MS2 gives CsCl-type CsI (remark: doubtful: the smearing may have much effect on the result) an aggregate shear-wave velocity VS of 1.026 km/s and a ΘD (elastic) of 93.45 K. In experiments on CsI (Pm-3m), the transverse speed of sound is 1.267 km/s (CsCl structure, polycrystal, derived from elastic constants and density, VRH average) and the Debye temperature is 116.4 K (CsCl type, 286 K, from elastic constants, Hill average of single-crystal elastic constants, ultrasonic pulse).